{"compound": "Ni₂Rh₅", "space_group": "I4/mmm", "method": "PET-OMat-S (machine-learned potential)", "lowest optical phonon at the zone centre (negative if imaginary) [cm⁻¹]": 85.72}
{"compound": "ordered Sc₀.₇₅In₀.₂₅N", "space_group": "Pm-3m", "method": "PBEsol", "lowest optical phonon at the zone centre (negative if imaginary) [cm⁻¹]": 158.5, "birefringence (extraordinary less ordinary index)": 0.000}
{"compound": "Na2PbSnO4", "space_group": "P-6m2", "method": "MACE-MPA-0 (machine-learned potential)", "lowest optical phonon at the zone centre (negative if imaginary) [cm⁻¹]": 46.24}
{"compound": "Ca3PClBr2", "space_group": "P4/mmm", "method": "PBEsol", "lowest optical phonon at the zone centre (negative if imaginary) [cm⁻¹]": 32.10}
{"compound": "C14H16N2O6", "space_group": "P-1", "system": "at 8 GPa", "method": "r2SCAN+D3(BJ)", "lowest optical phonon at the zone centre (negative if imaginary) [cm⁻¹]": 108.5}
{"compound": "SrNiGa6", "space_group": "P4/mmm", "method": "PBEsol", "lowest optical phonon at the zone centre (negative if imaginary) [cm⁻¹]": 64.82}
{"compound": "Cu₂MoTi₅", "space_group": "I4/mmm", "method": "EAM (force field)", "lowest optical phonon at the zone centre (negative if imaginary) [cm⁻¹]": 102.2}
{"compound": "VMo₂N", "space_group": "P6₃/mmc", "method": "SevenNet-0 (machine-learned potential)", "lowest optical phonon at the zone centre (negative if imaginary) [cm⁻¹]": 20.83}